{"compound": "LiBaAlSb2", "space_group": "I-4m2", "method": "r2SCAN", "conduction-band effective mass [m₀]": 0.31}
{"compound": "ordered Sr0.5Ca1.5GeO4", "space_group": "Pm", "system": "lattice fixed to that of SrCa3Sn2O8", "method": "LDA", "calculated band-gap energy [eV]": 2.12}
{"compound": "CdHgMg5S7", "space_group": "R3m", "method": "PBEsol", "elastic stiffness constant C13 [GPa]": 40.57, "elastic stiffness constant C33 [GPa]": 91.99, "elastic stiffness constant C44 [GPa]": 15.25, "ν (Hill average)": 0.364, "vL (polycrystal) [km s⁻¹]": 4.927, "polycrystalline shear wave velocity [km s⁻¹]": 2.278}
{"compound": "C15 NbCr2", "space_group": "Fd-3m", "system": "+2.4% uniaxial strain along [110]", "method": "PET-OMat-S (machine-learned potential)", "energy difference ΔE with respect to the unstrained lattice [meV/atom]": 3.998, "axial stress under uniaxial loading (tensile positive) [GPa]": 3.895}
{"compound": "Ti3Co", "space_group": "Immm", "system": "shear strain of +1.5% between the [100] and [001] directions", "method": "WC", "density of states N(E) averaged over approximately EF ± 0.2 eV [states/eV per atom]": 1.195, "average Fermi velocity [10⁵ m/s]": 2.420, "energy difference ΔE with respect to the unstrained lattice [meV/atom]": 0.651, "σ_shear [GPa]": 0.977}
{"compound": "BaSr3Ca2O6", "space_group": "C2/m", "method": "PBEsol", "compression modulus [GPa]": 93}
{"compound": "Rb2CaCl4", "space_group": "I4/mmm", "method": "r2SCAN", "hole conductivity effective mass (directional harmonic mean) [m₀]": 2.678}
{"compound": "CaAg4P2", "space_group": "Cmmm", "method": "PET-MAD-S 1.6 (machine-learned potential)", "remark": "without LO-TO splitting", "highest-frequency Γ mode without LO–TO splitting [cm⁻¹]": 355}
{"compound": "Sc4BiSb3Te4", "space_group": "I4mm", "system": "lattice fixed to that of Sc4BiSb3Se4", "method": "vdW-DF-C09", "density of states N(E) averaged over approximately EF ± 0.4 eV [states/eV per atom]": 0.413}
{"compound": "LaAlF6", "space_group": "Fm-3m", "method": "HSE06", "crystallographic density Dx [g/cm^3]": 3.281, "mean NN distance [angstrom]": 1.875, "a-axis lattice constant [angstrom]": 8.275, "mean distance between the aluminum site and the 6 closest atoms [angstrom]": 1.811}
{"compound": "Cs2PbCl2At2", "space_group": "I4/mmm", "system": "uniaxial strain ∥ [110]: +2%, transverse dimensions constant", "method": "PET-MAD-S 1.6 (machine-learned potential)", "energy difference ΔE with respect to the unstrained lattice [meV/atom]": 1.591, "axial stress under uniaxial loading (tensile positive) [GPa]": 0.548}
{"compound": "K4Na4SOSe2", "space_group": "I4mm", "method": "PBEsol", "largest normal-mode wavenumber at the simulation cell's Brillouin-zone center [cm⁻¹]": 267.7}